Anti-site disordering in VSi₂ (P6₂22) (long-range order parameter 0.50, where 1 is ordered and 0 random, begun with parallel moments, atoms at rest, averaged over directions) was studied in PBEsol + Kubo-Greenwood (remark: not checked against measurements; the host has few or slow carriers, so it may be off severalfold; the lattice partly rebuilt itself on relaxing; a cell changed shape, which a film might not allow), where its residual resistivity of one spin channel alone (spin parallel to the starting moments) equals 390 μΩ cm and its residual resistivity of one spin channel alone (spin antiparallel to the starting moments) equals 390 μΩ cm.
Within PBEsol + Kubo-Greenwood, Mn randomly substituted for Mo in Mo (Im3̄m) (3.0 per 100 lattice sites, begun with parallel moments, atoms at rest, averaged over directions) (remark: functionals differ widely on it) is found to have a residual resistivity of one spin channel alone (spin parallel to the starting moments) of 29 μΩ cm and a residual resistivity of one spin channel alone (spin antiparallel to the starting moments) of 2.7 μΩ cm.